According to HSE06, Ca3Cu12MgSn16O48 (Fmm2) has an average volume per atom of 11.2 Å3/atom.
According to r2SCAN, the Ca-Ag-Bi compound CaAg2Bi2 (Cmcm) has an average volume per atom of 25.6 Å3/atom.